DFT results

According to LAK, a 2D slab of Al₆Se₅S (in-plane εxx = εyy = +2%) has an IP of 6.18 eV.
At the DFT (PBE) level, Gd₂CuO₄ in I4/mmm ((001) in-plane biaxial strain of +3%, no out-of-plane cell relaxation) shows a magnetic moment of 1.99 μ_B/atom.
According to DFT (PBEsol), HfZr3O8 in P4/mmm (at 7.5 GPa) has a change in cell volume of -2.696 %.
At the DFT (PBEsol) level, 4H diamond (C) in P6₃/mmc (under uniaxial strain of +1.6% in the [0001] direction, other dimensions fixed) shows a lowest q = 0 optical phonon frequency ν_opt (minus sign if imaginary) of 386.4 cm-1, a mean electronic dielectric constant ε∞ of 5.907, an isotropically averaged refractive index n(λ → ∞) of 2.430 and a refractive index difference ne − no of 0.086. When unstrained C (diamond, Fd-3m) is measured, the electronic permittivity is 5.5 (300 K) and the refractive index is 2.419 (298 K). When unstrained C (graphite, P63/mmc) is measured, the size of the birefringence is 0.5 (single crystal).